dissociative electron attachment to gas-phase MoF$_5$(NCO) producing MoF$_5$⁻ and NCO by B2GP-PLYP-D3(BJ)//ωB97X-D3(BJ) (remark: not checked against measurements) → thermochemical threshold at 0 K -0.53 eV
gas-phase ion-pair dissociation e⁻ + VOCl$_3$ → VOCl$_2$⁺ + Cl⁻ + e⁻ by B2GP-PLYP-D3(BJ)//ωB97X-D3(BJ) (remark: not checked against measurements) → thermochemical threshold at 0 K 9.53 eV
NH$_2$⁺ + ZrCl$_2$(NH$_2$) + 2e⁻ fragmentation channel of gas-phase ZrCl$_2$(NH$_2$)$_2$ under electron impact by PBE0-D3(BJ)//ωB97X-D3(BJ) (remark: not checked against measurements) → thermochemical threshold at 0 K 15.22 eV
gas-phase dissociative electron attachment e⁻ + AlMe(acac) → AlMe + acac⁻, acac: acetylacetonato by PBE0-D3(BJ)//ωB97X-D3(BJ) (remark: not checked against measurements) → thermochemical threshold at 0 K 1.42 eV
gas-phase dissociative ionization e⁻ + InMe2Cl → InMe2 + Cl⁺ + 2 e⁻ by ωB97M-V//ωB97X-D3(BJ) (remark: not checked against measurements) → thermochemical threshold at 0 K 17.34 eV
gas-phase dissociative electron attachment e⁻ + SnMe3(OSiH3) → SnMe3⁻ + SiH3O by ωB97M-V//ωB97X-D3(BJ) (remark: not checked against measurements) → thermochemical threshold at 0 K 2.81 eV
the gas-phase ion-pair formation e⁻ + TaCl2(OEt) → TaCl2⁻ + OEt⁺ (rearranged) + e⁻ by PBE0-D3(BJ)//ωB97X-D3(BJ) (remark: not checked against measurements; a ground state's spin is unsure) → thermochemical threshold at 0 K 9.90 eV
gas-phase dissociative ionization e⁻ + SiMe → Si⁺ + CH3 + 2 e⁻ by CCSD(T)//ωB97X-D3(BJ) (remark: not checked against measurements) → thermochemical threshold at 0 K 11.04 eV
gas-phase dissociative ionization e⁻ + Zr(NHMe)4 → Zr(NHMe)3 + NHMe⁺ (rearranged) + 2 e⁻ by PBE0-D3(BJ)//ωB97X-D3(BJ) (remark: not checked against measurements) → thermochemical threshold at 0 K 9.85 eV
HOCO⁺ + CF$_3$ + 2e⁻ fragmentation channel of gas-phase CF$_3$COOH under electron impact, parent molecule: trifluoroacetic acid by r²SCAN-D4//ωB97X-D3(BJ) → thermochemical threshold at 0 K 11.71 eV
gas-phase ion-pair dissociation e⁻ + TaCl$_4$(NH$_2$) → TaCl$_3$(NH$_2$)⁺ + Cl⁻ + e⁻ by ωB97M-V//ωB97X-D3(BJ) (remark: not checked against measurements) → thermochemical threshold at 0 K 7.05 eV
gas-phase ion-pair formation e⁻ + ScEtCl2 → ScCl2⁻ + C2H5⁺ + e⁻ by CCSD(T)//ωB97X-D3(BJ) (remark: not checked against measurements; spin-contaminated) → thermochemical threshold at 0 K 9.57 eV